Compound, Space group, Method, Result
Sn2GaPd9, P4/mmm, r2SCAN, permittivity at 633 nm (ε1) -8.3; permittivity at 633 nm (ε2) 36
UCa2Cs3S6, C2/m, r²SCAN+rVV10, site moments (U) 1.21 μB
Sn2MnNa2S6, C2/m, r2SCAN, electron density of states mass 1.2 m_e; effective density of conduction states at 300 K 3.1e+19 per cm³; distance to the next conduction band of its spin 0.24 eV; hole mass 3.5 m_e; hole density of states mass 8.0 m_e; effective density of valence states at 300 K 5.7e+20 per cm³
Ca3BrCl5, Cmmm, r²SCAN+rVV10, electron mass (along c) 0.62 m_e; electron mass (along b) 1.1 m_e; electron mass (along a) 1.4 m_e
Ta6LuKCl18, R3, r2SCAN, mean Bader basin volume (K) 23.2 Å³; mean Bader basin volume (Lu) 13.5 Å³; mean Bader basin volume (Ta) 13.8 Å³; mean Bader basin volume (Cl) 27.6 Å³
Ga4PtPd3Ca2, P-4m2, r2SCAN, states at the Fermi level per eV per atom of its element (Ca 3d) 0.42; states at the Fermi level per eV per atom of its element (Pd 4d) 0.28; states at the Fermi level per eV per atom of its element (Pt 5d) 0.28; states at the Fermi level per eV per atom of its element (Ga 4s) 0.071; states at the Fermi level per eV per atom of its element (Ga 4p) 0.59
SnMgPbBr6, P42nm, r²SCAN+rVV10, mean Bader basin volume (Pb) 25.3 Å³; mean Bader basin volume (Mg) 6.1 Å³; mean Bader basin volume (Sn) 23.6 Å³; mean Bader basin volume (Br) 40.2 Å³
Mn2As (dimanganese arsenide), Pnma, r2SCAN, "electrons per atom (filled shells, Mn 3d) 5.6; band centre from the Fermi level (filled shells, Mn 3d) -3.36 eV; electrons per atom (filled shells, As 4s) 1.7; band centre from the Fermi level (filled shells, As 4s) -12.67 eV; electrons per atom (filled shells, As 4p) 4.3; band centre from the Fermi level (filled shells, As 4p) -4.77 eV"